DFT results

* monoclinic LaBO3: Boltzmann equation in r2SCAN Wigner coherence term as a fraction of the total lattice thermal conductivity at 300 K (r2SCAN, Boltzmann transport) 15.00 %, ratio of maximum to minimum directional lattice thermal conductivity at 300 K from the Boltzmann transport equation with the r2SCAN functional 1.84, κ_lat along the lowest-conductivity axis (T = 300 K, BTE, r²SCAN) 1.74 W/m·K, mean relative phonon linewidth at 300 K (BTE, r2SCAN) 5.70 %, mean phonon thermal conductivity at 300 K calculated with the r2SCAN functional 2.49 W/m·K